Calculated properties

Within hybrid DFT (HSE06), Ca2IrRhZn4 (Amm2) is found to have a ΔHf of -0.4 eV atom⁻¹.
TiZrTaSe6 (P3m1) was studied in DFT-LDA, where its mean atomic volume equals 21 Å^3/atom.
TeF6 (Im-3m) (at a pressure of 6 GPa) was studied in GW (G₀W₀@HSE06), where its theoretical lowest direct band-gap energy E_dir equals 11.03 eV.
Within SevenNet-0 (machine-learned potential), La2SbSe (Fd-3m) is found to have a polycrystalline transverse sound velocity of 1.759 km/s and a ΘD (elastic) of 185.9 K.
NaC9H7O7 (P-1) (-0.5% uniaxial strain along [001]) was studied in DFT-LDA (remark: doubtful), where its hole eff. mass (directional harmonic avg.) equals 2.700 m₀.
Within hybrid DFT (HSE06), CuCrO4 (Cmcm) (+1.6% axial strain along [100] at fixed cross-section) is found to have a max. atomic spin moment ms of 0.779 Bohr magnetons.
Within PBEsol+DMFT, Fe3Co4 (I4/mmm) is found to have a largest lasting magnetic moment of any d shell in the paramagnetic regime of 2.271 Bohr magnetons and a largest instantaneous d-electron local moment of 2.589 Bohr magnetons.
Within r²SCAN+D3(BJ), SiSeS (Pm) is found to have a ΔHf of -0.7 eV atom⁻¹.